Calculated properties

The band of the rock of NH2 bonded to Hf and Si (mixed with the twist of NH2 bonded to Hf and Si; one mode per cell) at the reacting site before the step N-H* + N-HfCl3* → (N)2HfCl2* + HCl (earlier: HfCl4 binds at N-H and loses Cl as HCl) on (0001) surface of β-Si3N4 bearing 6.0 NH2 and 6.0 NH per square nanometer (lateral cell size 1.5 nm²) was studied in r²SCAN+rVV10 (remark: not checked against measurements), where its infrared intensity (per cell, field normal to the surface) equals 0.0 km/mol.
Within DFT (r2SCAN), BP (boron monophosphide) (space group F-43m) ((111)[11-2] shear loading, all other σij = 0) is found to have a true shear stress (at 1.4% shear strain) of 2.20 GPa, a true shear stress (at 3.5% shear strain) of 5.35 GPa, a true shear stress (at 7% shear strain) of 10.2 GPa, a true shear stress (at 10.5% shear strain) of 14.6 GPa, a true shear stress (at 14% shear strain) of 18.1 GPa and a true shear stress (at 17.5% shear strain) of 20.7 GPa.
Si2Cl6 adsorbed on Si-terminated PtSi(011) (axes b < a < c) precovered with 3.8 PF3 per nm² (simulation cell of 1.58 nm² in the surface plane) was studied in r²SCAN+rVV10//rev-vdW-DF2 (remark: the same calculation in rev-vdW-DF2 missed its lab check on clean surfaces; the layer has a lower arrangement that the search missed), where its adsorption energy (negative if bound) equals -0.56 eV and its change in adsorption energy from the clean surface (positive if weaker) equals 0.01 eV.
Within ωB97M-V/SMD//B3LYP-D4, the second transition state in the aqueous cleavage of the Si-O bond of Si(OH)3-OB(OH)2 (a cluster model of borosilicate glass) by OH⁻ with N(CH3)4⁺ (3 further explicit waters, etchant at 1 mol/L, its parts already together, associative path; at this point: Si-O breaks) is found to have a Si-O Wiberg bond order (bond to the leaving group) of 0.24, an intrinsic atomic orbital charge on the central Si of 1.89 e and an intrinsic atomic orbital charge on the leaving O of -0.86 e.
A Si atom (bonded to 3 Si at 2.33 to 2.34 Å and 1 Ge at 2.39 Å; 2.9 Å from the defect's centre; 7.8 Å into the Si0.75Ge0.25 from the interface) at interstitial H (charge +1; 8.1 Å into the Si0.75Ge0.25 from the interface) in a stack of SiO2/Si0.75Ge0.25(001) strained to Si was studied in PBEsol ΔSCF on HSE06 geometries (remark: atoms' shifts narrowly missed their lab check; one small model of the interface; the alloy is an ordered stand-in; the frozen core made Si's shifts 12% too large in test molecules), where its core-level Si 2p binding-energy shift (relative to the mean line inside the Si0.75Ge0.25 without the defect) equals 0.26 eV, its initial-state part of the Si 2p shift (relative to the mean line inside the Si0.75Ge0.25 without the defect) equals 0.26 eV and its final-state (screening) part of the Si 2p shift (relative to the mean line inside the Si0.75Ge0.25 without the defect) equals 0.00 eV.
The band of the in-plane vibration of H bonded to three Ru (the lower in wavenumber of 2 such; one mode per cell) at the reacting site after the step RuCp2 → C10H9Ru* + H* (RuCp2 dissociates at a C-H bond of a ring) on Ru(0001), with a quarter layer of O in hcp hollows (2×2) (lateral cell size 1.0 nm²) was studied in DFT-PBEsol (remark: such values missed their lab check in r2SCAN+rVV10; the product may have lower forms), where its harmonic wavenumber equals 733 cm-1.
A freestanding 1.83 nm thick membrane with (100) surface orientation, made of Al2Sc (space group Fd-3m) (19 layers, Al on both surfaces, 300 K, current ∥ less conductive in-plane <110>) was studied in DFT (r2SCAN) (remark: not checked against measurements), where its ballistic conductance per width (Fermi level shifted by -0.2 eV) equals 9.52 G₀/nm, its ballistic conductance per width (Fermi level shifted by -0.1 eV) equals 9.06 G₀/nm, its ballistic conductance per width (Fermi level shifted by +0.1 eV) equals 7.82 G₀/nm and its ballistic conductance per width (Fermi level shifted by +0.2 eV) equals 7.78 G₀/nm.
the elementary step SiHCl3* → SiCl3* + H* on the Co/Si-terminated CoSi(100) surface precovered by 2.6 acac nm⁻² (1.56 nm² cell, acac: acetylacetonate) was studied in RPBE//rev-vdW-DF2 (remark: a lower path may have been missed; DFT didn't follow the whole path; the reactant is unbound in this method, so this means little), where its activation barrier from the adsorbed reactant equals 1.40 eV.
Within hybrid DFT (HSE06), Y on Al's site next to Y on Al's site in alpha-Al2O3 (space group R-3c) (charge -1, spin 1/2, about C1 symmetry, nucleus: O with 3 Al at 1.79 to 1.97 Å and 1 Y at 2.11 Å, 3.25 Å from the atom with the most spin) (remark: the sign means little, as η is near 1) is found to have a quadrupole coupling eQVzz/h of ¹⁷O of -3.14 MHz and a field-gradient asymmetry η of 0.90.
Within TASK on r²SCAN geometries, diamond-cubic Ge (Fd-3m) with 3.12% of its atoms replaced by O (1.4×10²¹ cm⁻³) (periodic array of neutral dopants, at the undoped r2SCAN lattice, site symmetry mm2, no spin-orbit coupling, conduction band edge taken at L) (remark: not checked against measurements; the host is distorted throughout the cell; another form is close in energy, and other methods may prefer it; its carriers are neither clearly free nor bound; the conduction band edge is ill-defined) is found to have a shift on doping of the lowest level into which the conduction band edge splits of -0.311 eV, a spectral weight of the lowest level into which the conduction band edge splits of 20 %, a shift on doping of the second-lowest level into which the conduction band edge splits of 0.155 eV, a spectral weight of the second-lowest level into which the conduction band edge splits of 24 %, a shift on doping of the third-lowest level into which the conduction band edge splits of 0.200 eV and a spectral weight of the third-lowest level into which the conduction band edge splits of 15 %.
wurtzite-type ZnO with beryllium substituted on 25% of the cation sites ((0001) film biaxially strained by -3%, one Zn36Be12O48 SQS, P reversal in 48 f.u., lowest path found, path unconstrained) was studied in DFT (r2SCAN) (remark: not checked against measurements), where its switching barrier equals 43.1 meV per formula unit.
An O atom (bonded to 2 In and 1 Zn at 1.95 to 2.13 Å) in amorphous ternary oxide containing indium and zinc in a mole ratio of 1 to 2 (melt-quench model no. 4, without defects) was studied in r²SCAN with semicore states (remark: such values missed their lab check; a learned potential made the glass), where its quadrupole coupling C_Q of ¹⁷O equals 3.02 MHz.
Within r²SCAN+rVV10, one triplet O2 molecule in amorphous ZrO2 network (static, min.-energy site, 1 cell, d(center–nearest atom) = 2.09 Å in pristine glass, min. contact d(O···O) = 2.39 Å) (remark: a learned potential made the glass; bonds of the glass change; the search can miss sites where the gas takes an electron or reacts) is found to have a harmonic wavenumber of the guest with the glass held still (highest mode) of 1530 cm-1, a harmonic wavenumber of the guest with the glass held still (2nd highest mode) of 260 cm-1, a harmonic wavenumber of the guest with the glass held still (3rd highest mode) of 210 cm-1, a harmonic wavenumber of the guest with the glass held still (4th highest mode) of 200 cm-1, a harmonic wavenumber of the guest with the glass held still (5th highest mode) of 170 cm-1 and a harmonic wavenumber of the guest with the glass held still (6th highest mode) of 120 cm-1.
The point defect Pt_Te in alpha-tellurium(IV) oxide (space group P41212) was studied in G0W0 from r²SCAN + r²SCAN relaxation energies (remark: not converged with the cell's size; spin-orbit coupling matters here, and is left out; less sure for a partly filled d or f shell; the carriers may be the host's own; a charge may not be stable; the host's gap may be too narrow; not checked against measurements), where its transition level above valence band (-2/-4) equals 3.68 eV.
Within DFT (r2SCAN), an O atom (bonded to 2 In and 1 Ga; 2.52 Å from the defect) at an O vacancy holding one H (charge -1; as H on metal; the missing O was bonded to 3 In and 1 Ga; nearest metals Ga at 1.9 Å, In at 2.4 Å, In at 2.6 Å, In at 2.7 Å and In at 3.1 Å) in amorphous In-Ga oxide (In:Ga = 1:1) (remark: such values missed their lab check; a learned potential made the glass; it may ionize in a larger cell; metals trap two of the electrons, and in HSE06 such forms are almost never as stable as charge +1; includes a lasting rearrangement of the glass) is found to have a quadrupole coupling C_Q of ¹⁷O of 4.29 MHz and a field-gradient asymmetry η of 0.25.
Ga-vacancy defect near the interface of a pseudomorphically strained Al0.5Ga0.5N epilayer on GaN(0001) (interface 1: Ga-polar GaN(0001) against Al0.5Ga0.5N, site 6.2 Å into GaN with 4 N neighbours) was studied in hybrid DFT (HSE06) (remark: one site in one model; the defect moves or rebonds away from this site), where its net spin moment (charge state +2) equals 1 μB, its shortest distance across the vacancy, N-N (charge state +2) equals 1.43 Å and its largest Hirshfeld spin of one atom, on N (charge state +2) equals 0.42 μB.
Within DFT (r2SCAN), GaAs (F-43m) with Sn on 3.12% of the As sites (6.9×10²⁰ cm⁻³) (periodic array of neutral dopants, at the undoped r2SCAN lattice, no spin-orbit coupling) (remark: not checked against measurements) is found to have a dopant scattering potential for holes (rms matrix element times cell volume, between states 0.55 Å⁻¹ apart and 0.27 eV from the band edge) of 150 eV Å³.
R3m γ-InSe with 6.25% Zn_In (Zn concentration 1.1×10²¹ cm⁻³) (bulk layered crystal, periodic neutral dopants, site beside 3 Se and 1 In (lower half of its layer, along z), undoped r2SCAN+rVV10 lattice, site symmetry 3m, no SOC) was studied in TASK on r²SCAN+rVV10 geometries (remark: the same calculation in HSE06 missed its lab check; another form is close in energy, and other methods may prefer it), where its rise of the absorption edge equals 0.600 eV.
The Si_C–P_C center in 4H-carborundum (4H polytype, charge +1, on the C site with 4 Si at 1.88 to 1.90 Å and the C site with 4 Si at 1.89 Å, atom: Si with 4 Si at 2.14 to 2.15 Å, part of the defect) was studied in PBEsol ΔSCF on r²SCAN geometries (remark: such values missed their lab check; the frozen core may make Si's shifts 10 to 20% too large), where its core-level Si 2p binding-energy shift (relative to the mean over Si's sites in the perfect crystal) equals -2.36 eV.
Within HSE06 on r²SCAN geometries, one impact of a neutral 50 eV Ar atom on Si(111), with one H on each top Si atom, after 7.8 exchanges per nm² of H for F (incident along the normal, on a line that passes 1.72 Å from F 1.6 Å above the top and 1.72 Å from Si at the top, slab at 0 K, at the moment of the greatest force on the projectile) (remark: not checked against measurements; one trajectory, not a mean) is found to have a potential energy (relative to the slab at rest and the projectile far away) of 24.84 eV.
Within r²SCAN+rVV10, a single Nb adatom at a densely packed step edge of Au(100) (remark: this method missed its lab check on metal adatoms; a lower site may have been missed; one such structure, met by chance) is found to have an adsorption energy from the free atom, once it has entered or rearranged the surface of -6.558 eV.
Within r²SCAN ΔSCF, an In atom (neighbours O at 2.04, 2.15, 2.25, 2.25 and 2.44 Å; H at 1.77 Å; nearest metal Ga at 3.29 Å; 1.77 Å from the defect) at interstitial H (charge -1; as H on metal; nearest metals In at 1.8 Å, Ga at 2.5 Å, Ga at 2.8 Å, Ga at 2.9 Å and Ga at 3.0 Å) in amorphous ternary oxide containing indium and gallium in a mole ratio of 2 to 1 (remark: not checked against measurements; a learned potential made the glass; usually not the lowest form at this charge; includes a lasting rearrangement of the glass; without the cell's charged background, about 0.2 eV higher per unit of positive charge) is found to have a core-level In 3d binding-energy shift (relative to its element's mean in the defect-free film) of -0.17 eV.
A random distribution of Ge on the Ta sublattice of Ta (elemental tantalum) (space group Im-3m) (concentration of 6.0 per 100 host sites, no thermal vibrations, isotropic average) was studied in PBEsol + Kubo-Greenwood, where its residual resistivity equals 34.2 μΩ cm and its residual resistivity per defect concentration equals 5.7 μΩ cm per % of sites.
Within rev-vdW-DF2 with HSE06 band edges, the point defect F_i in ordered AlSb0.5As0.5 (space group P-4m2) (ordered compound, μi set to the pure elements) (remark: a lower state may be missing; not checked against measurements) is found to have a formation energy with Fermi level in mid gap of -3.30 eV and a most stable charge with Fermi level in mid gap of -1 e.